Calculated properties

Crystal  Space group  Theory  Number of electrons in occupied 2p states per C atom  Number of electrons in occupied 1s states per H atom  Centroid of the occupied H 1s PDOS (E_VBM = 0) [eV]  Number of electrons in occupied 4p states per Se atom  Centroid of the occupied Se 4p PDOS (E_VBM = 0) [eV]
C16H18Se2  P-1, #2  r2SCAN+rVV10  3.1  0.7  -5.51  4.1  -2.13